compound  space group  measured  functional  remark  energy of formation [eV/atom]
ordered GeS₀.₆Se₀.₄  Immm  -  PET-MAD-S 1.6 (machine-learned potential)  -  -0.15
Pb₂FeNbO₆  Fm-3m  -  DFT-r2SCAN  not the ground state  -1.98
L12 Ni₃Ge  -  formation enthalpy -0.303 eV/atom  PET-OMat-S (machine-learned potential)  -  -0.28
AgCu4PtSn2  Pmm2  -  DFT-PBEsol  -  -0.10